crystal, space group, theory, remark, result
PtSO4, "Cc, monoclinic", r²SCAN+rVV10 shifted to the HSE06 gap, -, refractive index at 589 nm normal to the ab plane 1.77; index of refraction along a at a wavelength of 589 nm 1.97; RI at 589 nm (along b) 1.97
La2AgGa7, "P-4m2, tetragonal", r2SCAN, "metallic, and in good metals electrons carry most of the heat", Pugh ratio (K/G) 1.95; longitudinal speed of sound 4.28 km/s; vt 2.36 km/s; average speed of sound 2.63 km/s; Debye temperature 287 K; minimum lattice contribution to the thermal conductivity 0.67 W/m-K
NaBaMoF6, "P312, trigonal", r²SCAN+U, -, mean Mo spin magnetic moment including the spin polarization it induces 3 μB
Y12Ni6In, "Im-3, cubic", r2SCAN, -, free-carrier plasma frequency 1.51 eV; rms band velocity at the Fermi level 1.56 ×10⁵ m/s; product of resistivity and mean free path 37.0 ×10⁻¹⁶ Ω m²; transport spin polarization -12 %
Cs3ScNp2S6, "C2/m, monoclinic", r²SCAN+rVV10 shifted to the HSE06 gap, -, refractive index at 589 nm normal to the ab plane 2.33; RI at 589 nm (along b) 2.67; index of refraction along a at a wavelength of 589 nm 2.73
Ca4HfTa3N8, "R-3m, rhombohedral", r2SCAN, -, average Bader charge of Ca 1.38 e; average Bader charge of Hf 2.28 e; average Bader charge of Ta 2.34 e; average Bader charge of N -1.85 e
WCo2Ni6, "C2/m, monoclinic", r2SCAN, -, principal component of the electric field gradient at the tungsten site -1.68 ×10²¹ V/m²; EFG asymmetry parameter η at the W site 0.40; principal component of the electric field gradient at the cobalt site -1.13 ×10²¹ V/m²; EFG asymmetry parameter η at the Co site 0.59; Co quadrupolar coupling constant CQ (absolute value) 11.5 MHz; maximum cobalt nuclear quadrupole resonance (NQR) frequency 2.37 MHz
Y6Rh2Ge, "Immm, orthorhombic", r2SCAN, -, mean interband ε″ (800–2500 nm) 36